When a 2D sheet of S1 Se1 Zr1 is calculated with r2SCAN meta-GGA, the energy of formation is -1.69 eV per atom. We ran optB88-vdW on Al1 As1 Ga2 P2 [P3m1] and found that its energy of formation is -0.49 eV per atom. When PbMgSSe [Pmm2] is calculated with PET-OMat-S (machine-learned potential), the energy of formation is -0.81 eV per atom. We ran MS2 on Ga1 In2 P3 [P3m1] (remark: doubtful: it includes the strain energy of another functional's geometry) and found that its energy of formation is -0.25 eV per atom. We ran DFT (PBEsol) on B1 In2 Sb3 [I4̄m2] and found that its energy of formation is 0.29 eV per atom. When ordered BiOBr₀.₅I₀.₅ [P4mm] is calculated with PBE+D3(BJ), the energy of formation is -1.25 eV per atom. We ran PBE+D3 on a 2D sheet of As2 S3 (remark: doubtful: it includes the strain energy of another functional's geometry) and found that its energy of formation is -0.05 eV per atom. We ran RPBE on Sc2O3 [R-3c] (remark: doubtful: it includes the strain energy of another functional's geometry) and found that its energy of formation is -3.33 eV per atom. Measurements on Sc2O3 (Ia-3) find a formation enthalpy of -1910.6 kJ/mol. We ran PET-MAD-S 1.6+D3(BJ) (machine-learned potential) on ordered Cd₀.₂Hg₀.₈S [R3m] and found that its energy of formation is -0.38 eV per atom. We ran DFT (PBE) on H1 Hf2 Na1 O5 [Cm] and found that its energy of formation is -2.63 eV per atom. When Ir2 O8 Ru1 V1 [Cmm2] is calculated with DFT (PBE), the energy of formation is -1.23 eV per atom. When Al2 Ga1 Mn2 Pb1 [P4mm] is calculated with DFT (PBEsol) (remark: doubtful: it includes the strain energy of another functional's geometry), the energy of formation is 0.04 eV per atom.